Q: What does DFT-r2SCAN give for K₂PdF₃Cl [No. 38] (remark: doubtful: two programs disagree under PBEsol)?
A: The 193 nm refractive index is 1.059.

Task: estimate the PET-OMat-S+D3(BJ) (machine-learned potential) result for famatinite-type In₀.₇₅Ga₀.₂₅As.
Answer: V/N 27.1 Å³/atom

Q: What does DFT-r2SCAN give for GaAl₆P₄As₃ [No. 160]?
A: The reciprocal of the direction-averaged inverse hole effective mass is 0.362 m_e.

Task: estimate the SOGGA result for Sc4PdNi3 [R-3m] (-3% biaxial strain in the (0001) plane).
Answer: V/N 15.3 Å³/atom

Task: estimate the DFT-PBEsol result for SrPb₂Se₃ (strontium lead selenide) [No. 71].
Answer: softest optical mode frequency at q = 0 (negative if unstable) 47.64 cm-1, relative permittivity εr (electronic contribution, averaged over directions) 12.60 and n_avg (long-wavelength limit, mean over directions) 3.549

Task: estimate the LAK result for Mg₄Pt₂GaSn intermetallic [No. 187].
Answer: reflectance R at λ = 589 nm 49.44 %, 589 nm refractive index 2.884, 589 nm extinction coefficient 2.780, 193 nm refractive index 1.272 and 193 nm extinction coefficient 1.727

Q: What does DD-PBE0 give for NaHCl₂ [No. 58]?
A: The calculated band gap Eg is 8.83 eV.

Q: What does SG4 give for YGaSnSi [P4/mmm] (+3% biaxial strain in the (110) plane, other dimensions held)?
A: The mean density of states in a window of roughly ±0.2 eV centred on EF is 0.423 states/eV per atom, the E(ε) − E(0) is 17.75 meV atom⁻¹ and the mean in-plane stress σ∥ (positive = tensile) is 4.532 GPa.

Q: What does DFT-r2SCAN give for Cu₂CaGeS₂Te₂ [No. 1]?
A: The reciprocal of the direction-averaged inverse hole effective mass is 0.381 m_e.

Task: estimate the TPSS result for TiAgB (titanium silver boride) [No. 164] (remark: doubtful: it includes the strain energy of another functional's geometry).
Answer: formation energy from the elements -0.51 eV per atom

Task: estimate the optB88-vdW result for CrCu₂ intermetallic [No. 139] (remark: not the ground state; doubtful).
Answer: V/N 11.7 Å³/atom

Task: estimate the DFT-PBEsol result for Os8Al [I4/mmm] (on the lattice of Fe8Al).
Answer: calculated band gap Eg 0.00 eV